DFT results

Calculations on KMgScN2 (P-4m2, #115) with PBE+rVV10L yield a calculated E_gap of 1.4 eV.
With GGA-PBEsol, we obtain for Sc4InN5 (R-3m) (-0.8% biaxial strain in the (0001) plane) an E_strain of 2.225 meV/atom and an avg. in-plane stress (+ = tension) of -3.882 GPa.
With GGA-PBEsol, we obtain for Sn2HfS6 (P-3m1, #164) (-3% biaxial strain in the (0001) plane, other dimensions held) a conduction-band effective mass of 0.47 mₑ.
With GGA-PBE, we obtain for Fe2Sn (Cmmm, #65) (remark: doubtful: it includes the strain energy of another functional's geometry) a heat of formation of 0.5 eV/atom.
With PET-OMat-S (machine-learned potential), we obtain for NiCuAl2 (P4mm, #99) a lowest zone-centre optic mode frequency (negative when imaginary) of 150.9 cm⁻¹.
Calculations on TiNbCSi (R3m, #160) with GGA-PBEsol yield a D(E) averaged from about 0.2 eV below to about 0.2 eV above EF of 0.614 states/eV per atom and a Fermi velocity averaged over the Fermi surface of 4.066 10⁵ m/s.
Calculations on SrScFe2O5 (Pmma, #51) with PBE+U yield a maximum spin magnetic moment on a single atom of 4.220 Bohr magnetons.
Calculations on ordered AlSb0.75P0.25 (P-43m, #215) (+2% uniaxial strain along [111]) with MACE-MPA-0 (machine-learned potential) yield an average volume per atom of 27 Å³ per atom.
With PBE+U, we obtain for K3NaMn2F8 (P-3m1, #164) a heat of formation of -2.9 eV/atom.
Calculations on MgCd4ZnS6 (P3m1, #156) (+2.4% biaxial strain in the (10-10) plane, other dimensions held) with GGA-PBEsol yield a hole effective mass (harmonic mean over directions) of 0.427 mₑ, an E_strain of 10.41 meV/atom and an avg. in-plane stress (+ = tension) of 3.074 GPa.
Calculations on ordered Ti1.5Zr0.5N (Amm2, #38) (at 15 GPa) with DFT-LDA yield a calculated E_gap of 0.0 eV.
Calculations on TeSe2 (P43212) (+2% biaxial strain in the (110) plane, other dimensions held) with HSE03 (remark: doubtful: the step to a band edge, which was taken from another method's bands, may not hold here) yield a calculated minimum direct band gap of 1.425 eV.